amorphous gallium zinc oxide with an atomic Ga:Zn ratio of 5:1, Ga atom (bonded to 5 O; 3.60 Å from the defect) at an O vacancy (charge 0; the missing O was bonded to 3 Ga; nearest metals Ga at 1.4 Å, Ga at 1.5 Å, Ga at 2.1 Å, Ga at 3.2 Å and Ga at 3.3 Å) | HSE06 on r2SCAN geometries (remark: such values missed their lab check; a learned potential made the glass) | quadrupole coupling C_Q of ⁷¹Ga -10.2 MHz
reaction Rh(acac)* → Rh* + acac* on Rh(211), acac: acetylacetonate | RPBE//rev-vdW-DF2 (remark: this method puts whole depositions too far uphill) | reaction energy (each species adsorbed separately) -0.06 eV
reaction W(Cp)* + O* → W* + cyclo[CH(O)CHCHCHCH]* on W(110) | optB88-vdW//rev-vdW-DF2 (remark: the same calculation in rev-vdW-DF2 missed its lab check; the saddle is only one stage's, and another may be higher; the barrier may be too low, as DFT didn't follow the whole path; DFT didn't follow the whole path) | activation barrier from the separately adsorbed reactants 2.35 eV
H₂PO₄⁻-mediated Si–N bond breaking in the Si(NHSiH₃)₂F-NHSiH₃ cluster model of silicon nitride in water, 3 added explicit waters, c(etchant) = 1 mol/L, along the associative path | r2SCAN-D4/SMD//B3LYP-D4 (remark: this method missed its lab check) | Gibbs energy of the product complex relative to the separated reactants (25 °C) -16.0 kJ/mol
aqueous oxidation of the Si-Si bond of Si(OH)3-SiH2BH3⁻ (a cluster model of boron-doped silicon) by H2O2, microsolvated by 3 additional H2O, c(etchant) = 1 mol/L, oxidation in multiple steps | r2SCAN-D4/SMD//B3LYP-D4 (remark: this method missed its lab check; the change with temperature is unreliable; a lower path may exist) | log10 of the Eyring rate per bond in s⁻¹ (80 °C, 1 mol/L of etchant) -0.2
Si, complex formed by a sulfur substitutional and the hydrogen interstitial, charge +1, C3v symmetry, local vibrational mode: the highest of 2, mainly a stretch of Si-H | DFT (r2SCAN) | anharmonic fundamental wavenumber (along this mode alone) 1888 cm-1 | anharmonic first-overtone wavenumber 3687 cm-1 | anharmonic fundamental wavenumber (with D in place of H) 1374 cm-1 | anharmonic H/D wavenumber ratio 1.375 | anharmonic change of the wavenumber (from the harmonic one) -4.5 %
layered hexagonal (held flat) Al0.75Sc0.25N with Gd on 8.33% of the cation sites, stress-free, one quasi-random Al32Sc12Gd4N48 cell | r2SCAN+rVV10 | effective coordination number of Al 4.4 | mean bond length of Al 1.975 Å | effective coordination number of Gd 4.8 | mean bond length of Gd 2.247 Å | effective coordination number of Sc 4.7 | mean bond length of Sc 2.116 Å
amorphous indium zinc oxide with an atomic In:Zn ratio of 1:3, O atom (bonded to 1 In and 3 Zn; 3.01 Å from the defect) at an O vacancy holding one H (charge +1; as H on metal; the missing O was bonded to 1 In and 3 Zn; nearest metals Zn at 1.7 Å, In at 2.1 Å, Zn at 2.2 Å, Zn at 2.5 Å and Zn at 3.1 Å) | DFT (r2SCAN) (remark: not checked against measurements; a learned potential made the glass; without the cell's charged background, about 0.2 eV higher per unit of positive charge; with the core hole its sign may differ) | initial-state O 1s binding-energy shift (relative to its element's mean in the defect-free film) 0.73 eV | initial-state O 1s binding-energy shift (relative to the same atom without the defect) 0.32 eV
e + YH₂(OH) → H + YH(OH)+ + 2e (dissociative ionization, gas phase) | CCSD(T)//ωB97X-D3(BJ) (remark: not checked against measurements) | thermochemical threshold energy at 0 K 8.93 eV
gas-phase dissociation BCl2(OEt) → BCl2 + OEt | r2SCAN-D4//ωB97X-D3(BJ) (remark: not checked against measurements; a structure keeps a stray imaginary mode) | bond dissociation energy at 0 K 5.43 eV
oxygen vacancy with 2 incorporated fluorine atoms near the interface of amorphous Al₂O₃ on amorphous InGaZn₄O₇, d_int = 0.2 Å (in a-Al₂O₃, from interface #1) | DFT (r2SCAN) (remark: one site in one model; not checked against measurements) | binding energy (positive if bound) relative to 2 free F atoms (charge 0 before and after) 9.90 eV
SiC (P6₃mc), slip by 1/3[11̄00] on the (0001) plane, 6H glide set, free hole density n_h = 10×10²⁰ /cm³ | LDA on r2SCAN geometries (remark: not checked against measurements) | unstable stacking fault energy (relaxed only along the normal) 2556 mJ/m² | fault energy after the whole slip (relaxed only along the normal) 2.2 mJ/m²
gas-phase reaction SbH2(OSiMe3) → SbH + SiMe3(OH) | ωB97M-V//PBE0-D3(BJ) (remark: not checked against measurements; the products need a change of spin) | activation enthalpy at 298 K (one step) 205.5 kJ/mol | Gibbs energy of activation at 298 K and 1 bar (one step) 206 kJ/mol | Gibbs energy of activation at 500 K and 1 bar (one step) 206 kJ/mol | Gibbs energy of activation at 700 K and 1 bar (one step) 206 kJ/mol
NiSi₂, type A step (close-packed edge, {100}-type riser) between (111) terraces, fluorite structure, unreconstructed, full Si-Ni-Si trilayer termination, single-layer step on vicinal (335), terrace width 12.1 Å, second most stable edge in PBEsol at midpoint chemical potentials, lowest-coordinated edge atom 5-fold Si, 1 excess Si per period relative to bulk and terraces | RPBE on rescaled PBEsol geometries (remark: the same calculation in r2SCAN+rVV10 missed its lab check) | step formation energy per period (chemical potentials midway between the pure elements' limits) 894 meV | step formation energy per length (chemical potentials midway between the pure elements' limits) 230.9 meV/Å | step formation energy per period (Ni-rich, at pure Ni's chemical potential) 1128 meV | step formation energy per period (Si-rich, at pure Si's chemical potential) 660 meV
CH₃N adsorbate on the Co/Si-terminated CoSi₂(110) facet | rev-vdW-DF2 | net Bader charge on the adsorbate -1.43 e | work function change on adsorption (one adsorbate per 1.21 nm²) -0.30 eV | highest harmonic wavenumber of the adsorbate 3000 cm-1
second transition state in the aqueous cleavage of the Ge-Ge bond of GeH(OH)2-GeH3 (a cluster model of germanium) by HF, 3 further explicit waters, etchant at 1 mol/L, associative path; at this point: Ge-Ge breaks | B3LYP-D4/C-PCM | Ge-Ge distance (bond to the leaving group) 3.572 Å | magnitude of the imaginary frequency 48 cm-1